Simulation summary

Task: estimate the r²SCANh result for MgCdSb<sub>2</sub> in P2<sub>1</sub>/c.
Answer: net magnetization 0.0 μ_B/atom

Q: What does r²SCAN+rVV10 give for BaSrIn4I8 in I-4?
A: The net magnetization is 0.0 μ_B/atom.